DFT results

orthorhombic Cu1 O2 Sr1 [No. 63], bands: r2scan, kelvin: 600; r²SCAN+DMFT on the frontier bands at 600 K; instantaneous local moment along one axis by DMFT on the frontier bands 0.98 μB